DFT results

compound, case, theory, remark, total formation energy of the relaxed residual defects [eV]
tungsten diselenide, "W PKA, 2H polytype, bonded to 6 Se, 150-atom cell at 0 K, at r2SCAN+rVV10's lattice, kicked about 3° off the line of one of its bonds, towards that neighbour, 3° from pointing at a bonded neighbour, 131° from the c axis, on a line that passes 0.1 Å from the Se atom 2.5 Å ahead, one trajectory after a recoil of 17.2 eV", RPBE on r2SCAN geometries, not checked against measurements, 6.55